Computed values

According to LDA, AlCl3 in R-3 has a highest zone-centre vibration of the computed cell of 457.1 cm⁻¹.

According to r2SCAN+D3(BJ), a two-dimensional crystal of ZrHf2S4Se2 in Cm (1 layer thick) has an ionization potential of 6.27 eV.

According to MS1, the (11-20) surface plane of K2FrH3 in P-3m1 (t_film = 8.3 Å) has an ionization potential of 3.48 eV.

According to PBE0, a rubidium-for-cesium substitution (RbCs) in CuCeCsS3 in Cmcm (16.7% Rb-doped) (remark: doubtful: the k-points may have missed a band edge, or a crossing of bands) has a computed widest gap near the Fermi level of 2.787 eV and a computed gap between filled and empty levels of 2.787 eV.

At the HSE06 level, C substituting for N (site 2 of 3) in Sc4In3N7 in R3 (1 in 14) shows a computed widest gap near the Fermi level of 2.284 eV and a computed gap between filled and empty levels of 0.000 eV.

At the r2SCAN+rVV10 level, V substituting for Cu in delafossite LaCuO2 in R-3m (1 in 8) shows a computed widest gap near the Fermi level of 0.646 eV and a computed gap between filled and empty levels of 0.646 eV.

At the HSE06 level, the (010) surface plane of Mo3GeSi5 in Imm2 (t_film = 4.8 Å) shows a density of states within about 0.2 eV of the Fermi level of 0.656 states/eV per atom.

At the PET-MAD-S 1.6 (machine-learned potential) level, the (010) surface plane of Ti4MgN5 in Immm (t_film = 6.3 Å) shows a surface energy of 1.42 J/m2.

At the r²SCAN level, the (100) surface plane of SnScBa in P4/nmm (t_film = 5.0 Å) shows a density of states within about 0.2 eV of the Fermi level of 1.633 states/eV per atom.

At the r²SCAN level, a scandium-for-copper substitution (ScCu) in Cu2CaO3 in Pmmn (12.5% Sc-doped) shows a density of states within about 0.4 eV of the Fermi level of 0.289 states/eV per atom.

According to r²SCAN, the (110) surface of Sc2O in I41/amd (10.8 Å film) has a surface energy of 1.75 J/m2.

According to GGA-PBEsol, a zinc-for-magnesium substitution (ZnMg) in InLaMg2Si in I4mm (site fraction 1/10) has a density of states within about 0.4 eV of the Fermi level of 0.483 states/eV per atom.

At the HSE06 level, the (100) surface plane of Cu2Ge3O8 in C2/m (t_film = 4.8 Å) (remark: not the ground state) shows an ionization potential of 7.43 eV.

According to r²SCAN, a germanium-for-phosphorus substitution (GeP) (next to 1 Al, 1 Ga and 2 In) in Al2Ga3In3P8 in Pmm2 (site fraction 1/16) has a lattice constant a of 3.947 Å, a lattice constant b of 7.961 Å, a lattice constant c of 11.43 Å, a mean distance from the doped site to its 4 nearest neighbours of 2.515 Å and a change in volume per atom of 0.759 %.

According to r²SCAN, an aluminum-for-boron substitution (AlB) in Co2B (dicobalt boride) in I4/mcm (site fraction 1/8) has a density of states within about 0.4 eV of the Fermi level of 0.682 states/eV per atom, a spin polarisation near the Fermi level of -63.05 %, a net spin moment of the cell of 21.55 μB and a largest spin moment on one atom of 1.514 μB.

According to r2SCAN+SOC, the (110) surface plane of RuMoNb3 in Cmcm (t_film = 8.7 Å) has a density of states within about 0.2 eV of the Fermi level of 0.734 states/eV per atom.

According to MS-B86bl, the (100) surface of B11 TiAu in P4/nmm (6.6 Å film) has a work function of 3.62 eV.

According to PBE0, a lead-for-mercury substitution (PbHg) in wurtzite-stannite HgCu2SiS4 (site fraction 1/4) has a computed widest gap near the Fermi level of 2.490 eV and a computed gap between filled and empty levels of 2.490 eV.

According to GGA-PBEsol, Ni3CoHf2Si4 in P-4m2 has an elastic constant C13 of 157.9 GPa, an elastic constant C33 of 309.9 GPa, an elastic constant C44 of 104.5 GPa, a largest spin moment on one atom of 0.320 μB and a Poisson's ratio (Hill average) of 0.300.

According to r²SCAN, a cadmium-for-aluminum substitution (CdAl) (site 2 of 2) in Al3AgLa12 in P4/mmm (site fraction 1/6) has a substitution energy of 0.30 eV.

At the r²SCAN level, the neutral gallium vacancy (VGa) in GaPtZr in P6_3/mmc (36 atoms per supercell) shows a density of states within about 0.4 eV of the Fermi level of 0.613 states/eV per atom.

At the BEEF-vdW level, a magnesium-for-silicon substitution (MgSi) in C54 titanium disilicide in Fddd (site fraction 1/24) shows a density of states within about 0.4 eV of the Fermi level of 0.427 states/eV per atom.

According to HSE06, ZrTiGe in Ima2 (remark: doubtful: it includes the strain energy of another functional's geometry) has a formation energy of -0.68 eV/atom.

At the GGA-PBEsol level, AgAuPdLa in R3m shows an elastic Debye temperature of 182.6 K.